Computed values

1. AgSbSe (Pnma): r2SCAN+rVV10 compression modulus 46 GPa
2. Ca2GeO4 (Imma): r2SCAN+rVV10 compression modulus 129 GPa
3. TcY8Si7O28 (P1, #1): r2SCAN compression modulus 138 GPa
4. W2Nb3Ta8 (P-1, #2): r2SCAN compression modulus 209 GPa
5. Sc4Bi3Te (Cmmm): PBEsol compression modulus 66 GPa
6. Cr3Si4 (I4/mmm): r2SCAN compression modulus 222 GPa
7. KYSiS4 (P21): r2SCAN compression modulus 27 GPa
8. C2O2N2Br2 (P2_12_12_1, #19): r2SCAN+rVV10 compression modulus 11 GPa
9. Sc5Zr5Ga6 (Amm2): r2SCAN compression modulus 96 GPa
10. Ga3Ir2Sr (Cmcm, #63): r2SCAN compression modulus 112 GPa
11. NaInGeSe4 (P21/c): r2SCAN+rVV10 compression modulus 14 GPa
12. PuNi3-type Fe3Gd: r2SCAN compression modulus 104 GPa